Calculated properties

GGA-PBEsol run on MoPt2Ni in #123 (remark: doubtful: differences from other cells or methods may come from unequal k-meshes, smearings or other settings) finished: Hill-averaged shear modulus G_H = 135.2 GPa, E_VRH = 348.3 GPa, C11 = 510.2 GPa, C12 = 126.0 GPa, C13 = 201.7 GPa, C33 = 391.4 GPa
PET-OMat-S (machine-learned potential) run on Li2BeZnSb2 in P-4m2 finished: Hill-averaged shear modulus G_H = 23.71 GPa, E_VRH = 61.13 GPa, C11 = 83.74 GPa, C12 = 26.81 GPa, C13 = 33.98 GPa, C33 = 77.59 GPa
GGA-PBEsol run on Ag2ZnGeTe2Se2 in #1 finished: Hill-averaged shear modulus G_H = 17.37 GPa, E_VRH = 46.91 GPa, ν_H = 0.350, polycrystalline longitudinal elastic wave velocity v_l = 3.560 km/s, v_t (polycrystal) = 1.709 km/s, θ_D from elastic constants = 191.2 K
PET-OMat-S (machine-learned potential) run on BaAuSn in Imm2 finished: Hill-averaged shear modulus G_H = 22.32 GPa, E_VRH = 56.73 GPa, ν_H = 0.271, polycrystalline longitudinal elastic wave velocity v_l = 2.922 km/s, v_t (polycrystal) = 1.639 km/s, θ_D from elastic constants = 174.4 K
PET-MAD-S 1.6 (machine-learned potential) run on MgCu2S2Se in #119 finished: Hill-averaged shear modulus G_H = 17.43 GPa, E_VRH = 48.37 GPa, C11 = 101.6 GPa, C12 = 48.21 GPa, C13 = 64.51 GPa, C33 = 88.48 GPa
PET-MAD-S 1.6 (machine-learned potential) run on MgTiPdIn in F-43m finished: Hill-averaged shear modulus G_H = 18.97 GPa, E_VRH = 53.34 GPa, C11 = 109.1 GPa, C12 = 87.01 GPa, C44 = 27.29 GPa, ν_H = 0.406
PET-MAD-S 1.6 (machine-learned potential) run on Cd2Mg2S3Se in #38 finished: Hill-averaged shear modulus G_H = 18.01 GPa, E_VRH = 48.81 GPa, ν_H = 0.355, polycrystalline longitudinal elastic wave velocity v_l = 4.622 km/s, v_t (polycrystal) = 2.189 km/s, θ_D from elastic constants = 251.5 K
GGA-PBEsol run on CsCO3 in #167 finished: Hill-averaged shear modulus G_H = 3.41 GPa, E_VRH = 9.41 GPa, C11 = 22.43 GPa, C12 = 10.77 GPa, C13 = 11.53 GPa, C33 = 12.90 GPa
PET-OMAD-S (machine-learned potential) run on In3GaAlSb5 in Imm2 finished: Hill-averaged shear modulus G_H = 23.00 GPa, E_VRH = 59.09 GPa, ν_H = 0.284, Vickers hardness H_V from an empirical formula = 3.473 GPa, polycrystalline longitudinal elastic wave velocity v_l = 3.755 km/s, v_t (polycrystal) = 2.061 km/s
GGA-PBEsol run on K2AuBr3Cl in #38 finished: Hill-averaged shear modulus G_H = 6.84 GPa, E_VRH = 17.44 GPa, maximum zone-centre vibrational frequency of the computational cell = 239.7 cm^-1, mixing energy relative to K2AuBr4 and K2AuCl4 in the P4/mmm structure = 0.109 meV/atom, ν_H = 0.275, polycrystalline longitudinal elastic wave velocity v_l = 2.323 km/s
GGA-PBEsol run on InGa3P2Sb2 in P-4m2 finished: Hill-averaged shear modulus G_H = 31.38 GPa, E_VRH = 80.30 GPa, C11 = 108.0 GPa, C12 = 29.25 GPa, C13 = 45.21 GPa, C33 = 91.18 GPa
PET-OMat-S (machine-learned potential) run on SrCaPt2Zn in #44 finished: Hill-averaged shear modulus G_H = 30.50 GPa, E_VRH = 80.03 GPa, ν_H = 0.312, polycrystalline longitudinal elastic wave velocity v_l = 3.623 km/s, v_t (polycrystal) = 1.894 km/s, θ_D from elastic constants = 222.5 K
MACE-MPA-0 (machine-learned potential) run on Ti2NbC in C2/m finished: Hill-averaged shear modulus G_H = 69.13 GPa, E_VRH = 181.6 GPa, ν_H = 0.313, polycrystalline longitudinal elastic wave velocity v_l = 6.615 km/s, v_t (polycrystal) = 3.449 km/s, θ_D from elastic constants = 473.0 K
PET-OMat-S (machine-learned potential) run on RbAlC2O6 in #148 finished: Hill-averaged shear modulus G_H = 34.67 GPa, E_VRH = 87.37 GPa, C11 = 173.4 GPa, C12 = 33.76 GPa, C13 = 33.26 GPa, C33 = 61.97 GPa
PET-OMat-S (machine-learned potential) run on HfFeIrIn in F-43m finished: Hill-averaged shear modulus G_H = 79.18 GPa, E_VRH = 205.3 GPa, C11 = 249.7 GPa, C12 = 126.9 GPa, C44 = 93.90 GPa, ν_H = 0.296
GGA-PBEsol run on PbGeO4 in #113 finished: Hill-averaged shear modulus G_H = 68.69 GPa, E_VRH = 181.2 GPa, C11 = 184.7 GPa, C12 = 136.1 GPa, C13 = 139.7 GPa, C33 = 375.5 GPa